Calculated properties

We ran DFT (r2SCAN) on hexagonal yttrium hydroxide (P6_3/m, #176) and found that its mass density is 3.85 g/cm^3 and its E_coh per atom is 4.91 eV atom⁻¹. Experimentally, it has a density of 3.9 g/cm³.
When BaCaMgTe2Se (Cmcm) is calculated with DFT (r2SCAN), the mass density is 4.62 g/cm^3, the energy above the lowest-energy combination of other phases is 43 meV atom⁻¹ and the E_coh per atom is 3.95 eV atom⁻¹.
When SnRb (P4_2/nmc, #137) is calculated with DFT (r2SCAN), the mass density is 3.82 g/cm^3 and the E_coh per atom is 2.36 eV atom⁻¹.
When Fe2ScLiGe2 (Pmn2_1, #31) is calculated with DFT (r2SCAN), the mass density is 5.35 g/cm^3, the energy above the lowest-energy combination of other phases is 94 meV atom⁻¹, the E_coh per atom is 4.11 eV atom⁻¹ and the Fermi-level density of states is 0.34 per eV per atom.
When Hg4O2BrF (C2) is calculated with r2SCAN+rVV10, the mass density is 9.79 g/cm^3, the energy above the lowest-energy combination of other phases is 32 meV atom⁻¹ and the E_coh per atom is 2.04 eV atom⁻¹.
When HgBO2 (C2/c, #15) is calculated with r2SCAN+rVV10, the mass density is 6.87 g/cm^3, the energy above the lowest-energy combination of other phases is 33 meV atom⁻¹ and the E_coh per atom is 4.90 eV atom⁻¹.
We ran DFT (PBE) on Fe6SiP2 (P-62m, #189) and found that its mass density is 6.89 g/cm^3, its energy above the lowest-energy combination of other phases is 62 meV atom⁻¹, its E_coh per atom is 4.94 eV atom⁻¹ and its Fermi-level density of states is 1.12 per eV per atom.
We ran r2SCAN+U+rVV10 on MoI3Cl6 (R-3, #148) and found that its mass density is 3.71 g/cm^3.
We ran DFT (r2SCAN) on lutetium oxyhydroxide (Pnma, #62) and found that its mass density is 9.31 g/cm^3, its energy above the lowest-energy combination of other phases is 154 meV atom⁻¹ and its E_coh per atom is 5.77 eV atom⁻¹.
We ran DFT (r2SCAN) on TaOsSb (F-43m) and found that its mass density is 13.78 g/cm^3 and its E_coh per atom is 6.55 eV atom⁻¹.
When WSrBa2O6 (P2_1/c, #14) is calculated with DFT (r2SCAN), the mass density is 6.73 g/cm^3, the energy above the lowest-energy combination of other phases is -37 meV atom⁻¹ and the E_coh per atom is 6.08 eV atom⁻¹.
When ZnBa2Si3 (Fmmm, #69) is calculated with DFT (r2SCAN), the mass density is 4.55 g/cm^3, the E_coh per atom is 3.76 eV atom⁻¹ and the Fermi-level density of states is 0.49 per eV per atom.
We ran DFT (PBE) on Sn3Ti2Sc3 (P6_3/mcm, #193) and found that its mass density is 5.66 g/cm^3, its energy above the lowest-energy combination of other phases is -21 meV atom⁻¹, its E_coh per atom is 4.63 eV atom⁻¹ and its Fermi-level density of states is 1.01 per eV per atom.
When Li4CoTiO6 (P2/m) is calculated with r2SCAN+U, the mass density is 3.80 g/cm^3 and the energy above the lowest-energy combination of other phases is 12 meV atom⁻¹.
When RuNdBa2O6 (C2/m, #12) is calculated with DFT (r2SCAN), the mass density is 6.65 g/cm^3 and the energy above the lowest-energy combination of other phases is -41 meV atom⁻¹.
When cesium trifluoride (P4/mmm, #123) is calculated with r2SCAN+rVV10, the mass density is 3.29 g/cm^3 and the E_coh per atom is 2.40 eV atom⁻¹.